DFT results

Q: What does DFT-r2SCAN give for interstitial H near the interface of SiO2 on GaN(1-100) (1.9 Å into the amorphous SiO2 from interface 2, bonded to 1 O at charge +1, bonded to 1 Si at charge -1) (remark: one site in one model; shallow levels aren't counted)?
A: The defect charge q stable over the whole GaN bandgap is 1 e.